crystal & system & functional & remark & result \\
\hline
model SiOCH: methylated a-SiO$_{2}$, 2.8 Si-CH$_{3}$ nm⁻², 1.4 OH nm⁻² & reaction O-H* + Ru(PhEt)(Et-chd) → O-Ru(PhEt)(Et-chd·H)* (Ru(PhEt)(Et-chd) = (1-ethyl-1,4-cyclohexadiene)(ethylbenzene)ruthenium) at a full inhibitor layer of (dimethylamino)trimethylsilane (bound by SiMe3(NMe2) + H* → SiC3H9* + C2H7N; 0.7 per nm²), 1.45 nm² surface unit cell & rev-vdW-DF2//r2SCAN+rVV10 & not checked against measurements; a spectator ligand has slipped on or left its metal; crowded by its periodic images; one patch of a glass that a learned potential made; the slab may have a lower form & activation barrier from the adsorbed state 2.19 eV \\
F-terminated Si(100)-(2×1), one F per dimer atom & etch step (*Si)2(*SiF)GeF + HF(g) → (*Si)2GeF2 + *SiHF (HF breaking the Ge-Si dimer bond; Ge in place of the reacting Si atom), surface unit cell of 1.18 nm² & RPBE//r2SCAN+rVV10 & r2SCAN+rVV10 missed its lab check on barriers & activation energy from the adsorbed state 1.52 eV; transition-state energy relative to the separated reactants 1.49 eV; activation barrier in the reverse direction 1.59 eV \\